Computed values

When Fe on Si's site at the 90° Shockley partial in Si in Fd-3m (Burgers vector 1/6⟨112⟩, line along ⟨110⟩, glide plane (111), core structure: glide set, with the double-period reconstruction, one defect per 15.4 Å of line) is calculated with r²SCAN (remark: this method missed its lab check), the E_b to the dislocation (q = -1, E_b > 0 attractive) is 0.95 eV and the E_b to the dislocation (q = 0, E_b > 0 attractive) is 0.98 eV.